Computed values

At the CCSD(T)//ωB97X-D3(BJ) level, the gas-phase dissociative ionization e⁻ + BBr3(PMe3) → BBr2(PMe3)⁺ + Br + 2 e⁻ (remark: not checked against measurements) shows a reaction threshold energy from thermochemistry at 0 K of 9.39 eV.
At the r2SCAN+rVV10 level, scandium-doped Hf0.25Zr0.75O2 in the polar Pca2_1 phase, Sc on 12.5% of cation sites with compensating V_O on 3.12% of O sites (fully relaxed, single Zr21Hf7Sc4O62 SQS) shows a density of 6.694 g/cm³ and an effective polar phonon frequency ω_eff of 260 cm^-1.